Calculated properties

Q: What does r2SCAN+rVV10 give for Y4Zn3Sn [R-3m]?
A: The ΔE$_{f}$ is -0.52 eV/atom.

Task: estimate the PET-OMat-S (machine-learned potential) result for Cu3Sc3SiSe8 [P-4].
Answer: ΔE$_{f}$ -0.85 eV/atom

Q: What does TM give for a free-standing 2D crystal of trigonal lithium hafnium bromide Li$_{2}$HfBr$_{6}$ [P$\bar{3}$1m, trigonal] (1 ML) (remark: doubtful: it includes the strain energy of another functional's geometry)?
A: The ΔE$_{f}$ is -1.68 eV/atom.

Q: What does DFT (LDA) give for monoclinic Cd$_{3}$Pb$_{4}$SeTe$_{6}$ [C2/m, monoclinic] (remark: doubtful: it includes the strain energy of another functional's geometry)?
A: The ΔE$_{f}$ is -0.33 eV/atom.